[DFT-PBEsol] TiAg3 [Pm-3m], (111) surface, 9.4 Å film: mean density of states in a window of roughly ±0.2 eV centred on E_F = 1.167 states/eV per atom, spin polarization P close to the Fermi level = 57.01 %, highest spin magnetic moment among all atomic sites = 1.371 μB